According to r²SCAN, the (11-20) face of Sb4Te3 in R-3m (film thickness 4.3 Å) (remark: doubtful) has a workfunction of 4.50 eV.